r²SCAN run on tetragonal ScCo4Al8 [I4/mmm, #139] finished: average Bader charge of Sc = 1.51 e, average Bader charge of Co = -2.74 e, average Bader charge of Al = 1.18 e
r²SCAN run on orthorhombic ScPd4Pt [Cmmm, #65] finished: EFG tensor eigenvalue V_zz for Pt = -16.4 ×10²¹ V/m², platinum electric field gradient (EFG) asymmetry parameter = 0.39
r²SCAN+rVV10 run on orthorhombic Sr6Au2Ga [Fmmm, #69] finished: magnetization M = 0.00 μ_B/atom
r²SCAN with HSE06 band edges run on La3ONS2 [C2/m], F on O's site, in the growth that favours it most (remark: further charges may be stable) finished: formation energy in the 0 charge state with the Fermi level at the valence band maximum = 0.29 eV
r²SCAN run on monoclinic TiPtCu2 [P21/m, #11] finished: EFG tensor eigenvalue V_zz for Pt = 11.7 ×10²¹ V/m², platinum electric field gradient (EFG) asymmetry parameter = 0.24
r²SCAN+rVV10 run on Fd-3m C(110) on F-43m BeS(110) finished: work of separation W_sep = 1.20 J/m2, interfacial dipole = 0.74 eV
r²SCAN run on azurite (Cu3(CO3)2(OH)2), T = 300 K finished: median phonon mean free path for heat conduction = 34 nm, median heat-carrier lifetime = 13 ps
HSE06 run on orthorhombic SrCaSn [Pnma, #62], V_Ca (remark: further charges may be stable) finished: (3+/−) transition level above the valence band = 0.03 eV, (3+/−) transition level below the conduction band = 0.64 eV, (−/2−) double acceptor level above the valence band = 0.05 eV, (−/2−) double acceptor level below the conduction band = 0.62 eV
r²SCAN with spin–orbit coupling run on cubic FeRh2Cu [Fm-3m, #225] finished: m_orb(Fe) for M ∥ [1 1 −1] = 0.058 Bohr magnetons, m_orb(Rh) for M ∥ [1 1 −1] = 0.033 Bohr magnetons, m_orb(Fe) for M ∥ [1 −1 0] = 0.058 Bohr magnetons, m_orb(Rh) for M ∥ [1 −1 0] = 0.040 Bohr magnetons
HSE06 with spin–orbit coupling run on orthorhombic iridium disulphide (IrS2) [Pnma, #62], valence-band holes finished: (S²σ/τ)_max at T = 300 K = 13 ×10¹⁰ W/(m K² s), (S²σ/τ)_max at T = 600 K = 23 ×10¹⁰ W/(m K² s), (S²σ/τ)_max at T = 900 K = 30 ×10¹⁰ W/(m K² s)
r²SCAN+rVV10 run on monoclinic Cd2Zn2Te3Se [C2, #5] finished: Cd root mean square displacement (1D RMSD) at 0 K = 0.047 angstrom, Zn root mean square displacement (1D RMSD) at 0 K = 0.051 angstrom, Te root mean square displacement (1D RMSD) at 0 K = 0.041 angstrom, Se root mean square displacement (1D RMSD) at 0 K = 0.044 angstrom
r²SCAN with spin–orbit coupling run on tetragonal Ti3CrPt12 [P4/mmm, #123] finished: m_orb(Cr) for M ∥ a = 0.056 Bohr magnetons
r²SCAN run on Au2InBi [R-3m], 197Au Mössbauer spectrum finished: Au Mössbauer ΔE_Q = 0.23 mm/s, EFG tensor eigenvalue V_zz for Au = 2.16 ×10²¹ V/m², gold electric field gradient (EFG) asymmetry parameter = 0.00
HSE06 with spin–orbit coupling run on orthorhombic NbNiTe5 [Cmcm, #63], valence-band holes finished: thermoelectric power (TEP) at 600 K with doping of 1e+18 per cubic centimetre = 0 μV/K, thermoelectric power (TEP) at 600 K with doping of 1e+19 per cubic centimetre = 0 μV/K, thermoelectric power (TEP) at 600 K with doping of 1e+20 per cubic centimetre = -1 μV/K, thermoelectric power (TEP) at 600 K with doping of 1e+21 per cubic centimetre = -2 μV/K
r²SCAN run on rhombohedral Pd12Au6In [R-3, #148], 197Au Mössbauer parameters finished: Au Mössbauer ΔE_Q = -0.13 mm/s, EFG tensor eigenvalue V_zz for Au = -1.17 ×10²¹ V/m², gold electric field gradient (EFG) asymmetry parameter = 0.30
r²SCAN with HSE06 band edges run on rhombohedral silicon oxide phosphate (Si5O(PO4)6) [R-3, #148], Nb_Si, 6c site at fractional coordinates (0, 0, 0.18), growth optimized for forming this defect finished: formation energy in the +1 charge state with the Fermi level at the valence band maximum = -2.56 eV, formation energy in the 0 charge state with the Fermi level at the valence band maximum = 1.65 eV, formation energy in the -1 charge state with the Fermi level at the valence band maximum = 7.42 eV, formation energy in the -2 charge state with the Fermi level at the valence band maximum = 13.36 eV